DFT results

a-InGaZnO₄ at a low density of 5.53 g/cm³, Ga atom (bonded to 4 O at 1.83 to 1.93 Å), defect-free, quenched sample 5 by LAK on r2SCAN geometries (remark: such values missed their lab check; a learned potential made the glass) → quadrupole coupling C_Q of ⁷¹Ga 14.9 MHz